Calculated properties

A surface Ru atom (bonded to H and 9 Ru; level with the adsorbate-free surface's top heavy atom; one of 2 alike) beside the adsorbed product of the step Me* → CH2* + H* (earlier: Me is adsorbed alone) on clean Ru(0001) (adsorbed at an areal density of 0.99/nm²) was studied in PBEsol ΔSCF on r²SCAN+rVV10 geometries (remark: the product may have lower forms), where its Ru 3d5/2 BE (vs. EF, one-point calibration to experiment) equals 279.71 eV and its Ru 3d5/2 BE shift from the substrate signal equals -0.28 eV.